orthorhombic CsLaMnSe₃ (Cmcm, No. 63) | r²SCAN+rVV10 | net spin moment: 0.00 μB per atom
rhombohedral LuCrSe₃ (R3c, No. 161) | r²SCAN+rVV10 | net spin moment: 0.60 μB per atom
trigonal La₈PbC (P3̄1m, No. 162) | r2SCAN | net spin moment: 0.00 μB per atom
rhombohedral Ba₂BC₂N₂(CN) (R3m, No. 160) | PBEsol | net spin moment: 0.00 μB per atom
RbMgAu4 (Cmmm) | r2SCAN | net spin moment: 0.00 μB per atom
monoclinic FeCoP₃S (P2₁, No. 4) | r2SCAN | net spin moment: 0.00 μB per atom
SbH2AsO6 (P1) | r²SCAN+rVV10 | net spin moment: 0.00 μB per atom
tetragonal PbThO₄ (I4₁/a, No. 88) | HSE06 | net spin moment: 0.00 μB per atom